Simulation summary

## diamond cubic Si, (Al(Si) + Pt(Si)) complex, charge 0, spin 1/2, about C1 symmetry, nucleus: Pt with 3 Si at 2.34 to 2.35 Å and 1 Al at 2.44 Å, part of the defect, 2.35 Å from the atom with the most spin
DD-PBE0 on HSE06 geometries results
N↑ − N↓ in the atom's Voronoi cell: 0.176 electrons

## hexagonal La2O3 (P-3m1), Al on La's site, charge -1, spin 1/2, about Cs symmetry, nucleus: La with 7 O at 2.41 to 2.94 Å, with the most spin, mean of 2 alike
HSE06 results
remark: the cell is far too small for this state
N↑ − N↓ in the atom's Voronoi cell: 0.113 electrons
spin-up minus spin-down s occupation in the atom's PAW sphere: 0.001 electrons
atomic p spin population ρp (PAW sphere): 0.005 electrons
integrated d spin density inside the atomic PAW sphere: 0.043 electrons
f-projected spin magnetization within the atom's PAW sphere: 0.010 electrons

## monoclinic HfO2 (#14), (C(O) + F(O)) complex, charge +2, spin 1/2, on the O site with 3 Hf at a mean 2.08 Å and the O site with 3 Hf at a mean 2.08 Å, about C1 symmetry, nucleus: C with 1 O at 1.45 Å and 2 Hf at 2.18 to 2.20 Å, part of the defect and with the most spin
r²SCAN on HSE06 geometries results
N↑ − N↓ in the atom's Voronoi cell: 0.722 electrons

## beta-Si3N4 (P63/m), As on N's site, charge -1, spin 1/2, on the N site with 3 Si at a mean 1.74 Å, about C1 symmetry, nucleus: Si with 3 N at 1.75 to 1.77 Å, 1 As at 2.25 Å and 1 Si at 2.44 Å, with the most spin
r²SCAN on HSE06 geometries results
remark: this charge is never the stable one
N↑ − N↓ in the atom's Voronoi cell: 0.329 electrons

## ZrHfO4 (#7), H(i) center, polar orthorhombic phase, Hf and Zr in alternate (001) planes, charge 0, spin 1/2, about C1 symmetry, nucleus: Zr with 7 O at 2.05 to 2.25 Å, 3.53 Å from the atom with the most spin
DD-PBE0 on HSE06 geometries results
remark: this charge is never the stable one
N↑ − N↓ in the atom's Voronoi cell: 0.018 electrons

## 4H-SiC (#186), Co(i) center, 4H polytype, charge 0, spin 1/2, about Cs symmetry, nucleus: Si with 4 C at 1.87 to 1.99 Å and 1 Co at 2.22 Å, 2.22 Å from the atom with the most spin, mean of 2 alike
DD-PBE0 on HSE06 geometries results
remark: this charge is never the stable one
N↑ − N↓ in the atom's Voronoi cell: 0.010 electrons

## zinc-blende InP (#216), V(P) center, charge +2, spin 1/2, about C3v symmetry, nucleus: P with 4 In at 2.51 to 2.59 Å, 2.51 Å from the atom with the most spin, mean of 3 alike
HSE06 results
remark: this charge is never the stable one
N↑ − N↓ in the atom's Voronoi cell: 0.019 electrons
atomic p spin population ρp (PAW sphere): 0.009 electrons
integrated d spin density inside the atomic PAW sphere: 0.001 electrons

## Si2N2O (#36), (Al(Si) + H(i)) complex, charge +1, spin 1/2, about C1 symmetry, nucleus: Si with 1 O at 1.60 Å and 3 N at 1.70 to 1.77 Å, 1.77 Å from the atom with the most spin
r²SCAN on HSE06 geometries results
N↑ − N↓ in the atom's Voronoi cell: -0.010 electrons

## diamond-cubic Ge, Ge(i) center, at the measured lattice, charge +1, spin 1/2, about Cs symmetry, nucleus: Ge with 4 Ge at 2.41 to 2.55 Å, part of the defect and with the most spin
HSE06 results
remark: this charge is never the stable one
N↑ − N↓ in the atom's Voronoi cell: 0.393 electrons
spin-up minus spin-down s occupation in the atom's PAW sphere: 0.025 electrons
atomic p spin population ρp (PAW sphere): 0.194 electrons
integrated d spin density inside the atomic PAW sphere: 0.003 electrons

## α-quartz SiO2, (C(Si) + P(Si)) complex, charge 0, spin 1/2, about C1 symmetry, nucleus: Si with 4 O at 1.61 to 1.63 Å, 2.7 Å from the atom with the most spin
DD-PBE0 on HSE06 geometries results
remark: this charge is never the stable one
N↑ − N↓ in the atom's Voronoi cell: 0.004 electrons

## zinc-blende SiGe, Si(i) center, an ordered alloy, charge -1, spin 1/2, about C1 symmetry, nucleus: Si with 4 Si at 2.35 to 2.46 Å and 1 Ge at 2.53 Å, part of the defect, 2.53 Å from the atom with the most spin
DD-PBE0 on HSE06 geometries results
remark: the state is in doubt; probably depends on the cell's size
N↑ − N↓ in the atom's Voronoi cell: 0.032 electrons

## α-Al2O3 (#167), (F(O) + H(i)) complex, charge +1, spin 1/2, about C1 symmetry, nucleus: F with 4 Al at 1.93 to 2.20 Å and 1 H at 2.01 Å, part of the defect, 2.01 Å from the atom with the most spin
r²SCAN on HSE06 geometries results
remark: this charge is never the stable one
N↑ − N↓ in the atom's Voronoi cell: 0.031 electrons